SrGa2SiN4 in I-42m was studied in PET-MAD-S 1.6 (machine-learned potential), where its shear modulus (VRH average) equals 77.57 GPa, its Hill-averaged Young's modulus equals 198.7 GPa, its elastic stiffness constant C11 equals 304.2 GPa, its elastic stiffness constant C12 equals 107.8 GPa, its elastic stiffness constant C13 equals 130.6 GPa and its elastic stiffness constant C33 equals 137.8 GPa.
Within PET-OMat-S (machine-learned potential), cubic perovskite BaFeO3 (remark: without LO-TO splitting) is found to have a maximum zone-center phonon frequency (no LO-TO splitting) of 425 cm⁻¹.
MgPbSn2S3Se in Pm was studied in PBEsol, where its mean distance between the magnesium site and the 3 closest atoms equals 2.610 Å.
Within r²SCAN+SOC, Zr4AgGa intermetallic in I422 (remark: doubtful: it includes the strain energy of another functional's geometry) is found to have a formation enthalpy of -0.24 eV/atom.
Within r2SCAN, the scandium manganese gold carbide Sc2MnAuC in P4/mmm (under 4 GPa) (remark: not the ground state) is found to have a magnetization M of 0.62 μB per atom.
Within SevenNet-0+D3(BJ) (machine-learned potential), NaPdO6Br in P312 is found to have a volume per atom of 13.1 Å^3/atom.
Mg4SSe2Te in R3m was studied in PET-OMat-S (machine-learned potential), where its shear modulus (VRH average) equals 15.17 GPa, its Hill-averaged Young's modulus equals 40.66 GPa, its elastic stiffness constant C11 equals 66.24 GPa, its elastic stiffness constant C12 equals 31.38 GPa, its elastic stiffness constant C13 equals 28.10 GPa and its elastic stiffness constant C33 equals 73.60 GPa.
Within SOGGA, Sc2CdGa3 in P3m1 is found to have a volume per atom of 18.1 Å^3/atom.
Within PBEsol, Be3S3SeZn in R3m is found to have a lowest ω_opt(Γ) (< 0 if imaginary) of 67.11 cm⁻¹, a one-third of the trace of the high-frequency dielectric tensor of 5.842, a phonon thermal conductivity κph in the plane normal to c at 300 K of 32.02 W/(m K), a direction-averaged n(0) of 2.417 and a Δn (ne − no) of 0.022.
C2InNb4O in P-6m2 was studied in PBEsol, where its calculated bandgap equals 0.00 eV.
Within LDA, the tin mercury sulfide SnHg3S4 in P-43m is found to have a formation enthalpy of -0.25 eV/atom.
the magnesium mercury zinc telluride MgHgZn2Te4 in P-4m2 was studied in LDA, where its calculated bandgap equals 0.54 eV.
Within HISS, the scandium yttrium aluminum nitride Sc2YAl2N5 in R3m is found to have a volume per atom of 10.6 Å^3/atom.
Cu2KRbTe4Zr in P2 was studied in PBEsol, where its lowest ω_opt(Γ) (< 0 if imaginary) equals 54.57 cm⁻¹.
the iron tantalum telluride FeTaTe3 in P21/m was studied in LDA (remark: doubtful: it includes the strain energy of another functional's geometry), where its formation enthalpy equals -0.14 eV/atom.
Within PBEsol, Fe4Ni5 intermetallic in I4/mmm is found to have a bulk modulus K of 211 GPa.
Within HSE06, Nb in Fddd (-0.75% (010) biaxial strain) is found to have an average DOS within approximately ±0.2 eV of the Fermi level of 0.891 states/eV per atom, an average Fermi velocity of 6.443 10⁵ m/s, an E_strain of 1.462 meV per atom and a mean in-plane stress σ∥ (positive = tensile) of -1.810 GPa.
Within PBEsol, NaORb5STe in P4mm is found to have a volume per atom of 41.0 Å^3/atom.
LaSc2In3 intermetallic in P4/mmm was studied in HSE06 (remark: doubtful: it includes the strain energy of another functional's geometry), where its formation enthalpy equals -0.53 eV/atom.
Within LDA, the chromium selenide Cr2Se3 in R-3c is found to have a magnetization M of 1.20 μB per atom.
Within HSE06, Ag2I4Te in I4/m (+0.8% (100) biaxial strain) is found to have a c-axis length of 7.931 Å, a calculated density of 5.001 g/cc, an average nearest-neighbor distance ⟨dNN⟩ of 2.897 Å, a minimum distance from Ag to its nearest neighbors of 2.884 Å, a longest Ag bond length in the first coordination shell of 2.884 Å and a strain perpendicular to the (100) plane of -0.100 %.
BGaP2 in P-4m2 (+1% uniaxial strain parallel to [001]) was studied in PBEsol (remark: without LO-TO splitting), where its maximum zone-center phonon frequency (no LO-TO splitting) equals 673 cm⁻¹.
the strontium beryllium phosphide Sr2BeP2 in Cmc21 was studied in PET-OMat-S (machine-learned potential), where its bulk modulus K equals 45 GPa.
Within PBEsol, Ga2Al2N3As in Pm is found to have a volume per atom of 13.2 Å^3/atom.
Lu2PdAg intermetallic in P4/mmm was studied in BLYP+U, where its average DOS within approximately ±0.2 eV of the Fermi level equals 0.702 states/eV per atom.
As2O2Se in I4/mmm was studied in LDA (remark: without LO-TO splitting), where its maximum zone-center phonon frequency (no LO-TO splitting) equals 461 cm⁻¹.
MoS2 in P63mc was studied in HSE06, where its calculated bandgap equals 0.00 eV.
Within MACE-MPA-0 (machine-learned potential), LaAgGaIn intermetallic in F-43m is found to have a volume per atom of 23.4 Å^3/atom.
Within PBEsol, MgHfZnGa intermetallic in Pmmm is found to have a volume per atom of 17.1 Å^3/atom.
Cl2F4Rb2Ti in C2/m was studied in r2SCAN, where its b lattice parameter equals 6.170 Å, its c-axis length equals 5.117 Å, its calculated density equals 3.183 g/cc, its average nearest-neighbor distance ⟨dNN⟩ equals 2.215 Å and its conventional unit-cell parameter β equals 93.03 °.
the cadmium zinc selenide CdZn3Se4 in R3m (-1.2% (11-20) biaxial strain) was studied in HSE06, where its cell parameter a equals 4.074 Å, its c-axis length equals 39.97 Å, its calculated density equals 5.356 g/cc, its average nearest-neighbor distance ⟨dNN⟩ equals 2.470 Å, its minimum distance from Cd to its nearest neighbors equals 2.590 Å and its longest Cd bond length in the first coordination shell equals 2.626 Å.
Within TM, K2MgSiS4 in I-42m is found to have a formation enthalpy of -1.29 eV/atom.